Calculated properties

PET-MAD corrected by r2SCAN, by classical dynamics at 300 K predicts that rhombohedral Lu2In2Te3Se (R3m) (temperature: 1200) has an α_L(300 K) from MD with a DFT-corrected MLIP of 24.5 ppm/°C.